CsBrO3 in R3m, negative charge carriers (e⁻)
functional: r²SCAN with spin–orbit coupling
Seebeck coefficient (1e+18 cm⁻³ doping, 900 K): -693 μV/K
Seebeck coefficient (1e+19 cm⁻³ doping, 900 K): -496 μV/K
Seebeck coefficient (1e+20 cm⁻³ doping, 900 K): -305 μV/K
Seebeck coefficient (1e+21 cm⁻³ doping, 900 K): -150 μV/K

BaCaZr2O6 in Imm2, electrons
functional: r²SCAN with spin–orbit coupling
Seebeck coefficient (1e+18 cm⁻³ doping, 300 K): -543 μV/K
Seebeck coefficient (1e+19 cm⁻³ doping, 300 K): -348 μV/K
Seebeck coefficient (1e+20 cm⁻³ doping, 300 K): -181 μV/K
Seebeck coefficient (1e+21 cm⁻³ doping, 300 K): -80 μV/K